{"compound": "NbSeBr3", "space_group": "P2/c", "method": "r2SCAN+rVV10 and r2SCAN", "frequency ω of the strongest infrared-active mode [1/cm]": 227, "absolute infrared intensity of the most intense band [km/mol]": 219, "IR intensity summed over all modes [km/mol]": 501, "ωLO,max [1/cm]": 336}